We ran r2SCAN on Ba2MgIn3 (Fmmm, orthorhombic) and found that its wavelength of the reflectance dip is 510 nm and its dip reflectance is 45 %.

We ran r²SCAN+rVV10 on Y8NiTe4Se3 (R-3m) and found that its wavelength of the reflectance dip is 530 nm and its dip reflectance is 20 %.

We ran r2SCAN on Sc2MgRh4Ga (R-3m, rhombohedral) and found that its wavelength of the reflectance dip is 550 nm and its dip reflectance is 42 %.

When LaMg5Sn2 (Immm, orthorhombic) is calculated with r2SCAN, the wavelength of the reflectance dip is 580 nm and the dip reflectance is 56 %.

When Sc4CoAu3 (P4/mmm, tetragonal) is calculated with r2SCAN, the wavelength of the reflectance dip is 480 nm and the dip reflectance is 33 %.

We ran r2SCAN on BaY4Zn5 (P4/mmm, tetragonal) and found that its wavelength of the reflectance dip is 400 nm and its dip reflectance is 48 %.

When Zr4C2Te (R-3m, rhombohedral) is calculated with r2SCAN, the wavelength of the reflectance dip is 470 nm and the dip reflectance is 33 %.

We ran r2SCAN on HfOsAs (P-62m, hexagonal) and found that its wavelength of the reflectance dip is 740 nm and its dip reflectance is 46 %.

When Sc2Mg3Al3 (P-6m2, hexagonal) is calculated with r2SCAN, the wavelength of the reflectance dip is 420 nm and the dip reflectance is 50 %.

When Y6CuSe5 (C2/m, monoclinic) is calculated with r2SCAN, the wavelength of the reflectance dip is 390 nm and the dip reflectance is 18 %.

When LaMgRu2Ge2 (P4mm, tetragonal) is calculated with r2SCAN, the wavelength of the reflectance dip is 630 nm and the dip reflectance is 47 %.

We ran r2SCAN on Y2RuAuGa4 (Amm2, orthorhombic) and found that its wavelength of the reflectance dip is 400 nm and its dip reflectance is 47 %.

We ran r2SCAN on YPdGa5 (P4/mmm) and found that its wavelength of the reflectance dip is 670 nm and its dip reflectance is 60 %.

We ran r2SCAN on Au2InGa3 (P-4m2, tetragonal) and found that its wavelength of the reflectance dip is 690 nm and its dip reflectance is 60 %.

We ran r2SCAN on V2Mo6Cr (P-3m1, trigonal) and found that its wavelength of the reflectance dip is 420 nm and its dip reflectance is 56 %.

When LaTiPt2Cu (I-4m2, tetragonal) is calculated with r2SCAN, the wavelength of the reflectance dip is 630 nm and the dip reflectance is 48 %.